Simulation summary

| crystal | space group | theory | result |
|---|---|---|---|
| AlNi3Mg2 | R-3m | r2SCAN | a-axis resistivity at 300 K 13 μΩ-cm; c-axis resistivity at 300 K 5.6 μΩ-cm |
| Ag4MgY5 | P4/mmm | r2SCAN | a-axis resistivity at 300 K 27 μΩ-cm; c-axis resistivity at 300 K 35 μΩ-cm |
| Nb3S4 | P63/m | r2SCAN | a-axis resistivity at 300 K 1000 μΩ-cm; c-axis resistivity at 300 K 170 μΩ-cm |
| Zr2CSb | P63/mmc | r2SCAN | a-axis resistivity at 300 K 25 μΩ-cm; c-axis resistivity at 300 K 35 μΩ-cm |
| Rb2Hg7 | P-3m1 | r2SCAN | a-axis resistivity at 300 K 73 μΩ-cm; c-axis resistivity at 300 K 72 μΩ-cm |
| AuPtSc2Ge2 | P3m1 | r2SCAN | a-axis resistivity at 300 K 23 μΩ-cm; c-axis resistivity at 300 K 32 μΩ-cm |
| HoPt | Pnma | r2SCAN | a-axis resistivity at 300 K 19 μΩ-cm; 300 K resistivity in the b direction 16 μΩ-cm; c-axis resistivity at 300 K 30 μΩ-cm |
| Ru2SrAs2 | I4/mmm | r2SCAN | a-axis resistivity at 300 K 37 μΩ-cm; c-axis resistivity at 300 K 33 μΩ-cm |
| YCuGe | P63/mmc | r2SCAN | a-axis resistivity at 300 K 37 μΩ-cm; c-axis resistivity at 300 K 130 μΩ-cm |
| Cu2Y2Te | P-6m2 | PBEsol + spin-orbit coupling | a-axis resistivity at 300 K 34 μΩ-cm; c-axis resistivity at 300 K 98 μΩ-cm |
| Ag2Pd3Sr | P6/mmm | r2SCAN | a-axis resistivity at 300 K 15 μΩ-cm; c-axis resistivity at 300 K 7.3 μΩ-cm |
| SnPtY | P-62m | PBEsol + spin-orbit coupling | a-axis resistivity at 300 K 54 μΩ-cm; c-axis resistivity at 300 K 20 μΩ-cm |
| ThOs2Si2 | I4/mmm | r2SCAN | a-axis resistivity at 300 K 33 μΩ-cm; c-axis resistivity at 300 K 14 μΩ-cm |
| InMg5Y6 | Cmmm | r2SCAN | a-axis resistivity at 300 K 40 μΩ-cm; 300 K resistivity in the b direction 51 μΩ-cm; c-axis resistivity at 300 K 56 μΩ-cm |
| In3Cu8Y | R3m | r2SCAN | a-axis resistivity at 300 K 14 μΩ-cm; c-axis resistivity at 300 K 18 μΩ-cm |
| PtTe | R-3m | PBEsol + spin-orbit coupling | a-axis resistivity at 300 K 12 μΩ-cm; c-axis resistivity at 300 K 25 μΩ-cm |
| Y2IrAl4Ge2 | I4/mmm | PBEsol + spin-orbit coupling | a-axis resistivity at 300 K 19 μΩ-cm; c-axis resistivity at 300 K 69 μΩ-cm |
| W3Ta | Immm | r2SCAN | a-axis resistivity at 300 K 4.2 μΩ-cm; 300 K resistivity in the b direction 4.1 μΩ-cm; c-axis resistivity at 300 K 4.5 μΩ-cm |
| CuHfGe | I4/mmm | PBEsol + spin-orbit coupling | a-axis resistivity at 300 K 12 μΩ-cm; c-axis resistivity at 300 K 14 μΩ-cm |
| NiAs-type IrSb | - | PBEsol + spin-orbit coupling | a-axis resistivity at 300 K 26 μΩ-cm; c-axis resistivity at 300 K 35 μΩ-cm |
| ZrNiAl-type AlPdTb | - | r2SCAN | a-axis resistivity at 300 K 59 μΩ-cm; c-axis resistivity at 300 K 23 μΩ-cm |
| ZnHf2 | I4/mmm | r2SCAN | a-axis resistivity at 300 K 26 μΩ-cm; c-axis resistivity at 300 K 49 μΩ-cm |
| Zr2CN | P4/mmm | r2SCAN | a-axis resistivity at 300 K 15 μΩ-cm; c-axis resistivity at 300 K 13 μΩ-cm |
| Sc4HfN4 | R-3m | r2SCAN | a-axis resistivity at 300 K 21 μΩ-cm; c-axis resistivity at 300 K 100 μΩ-cm |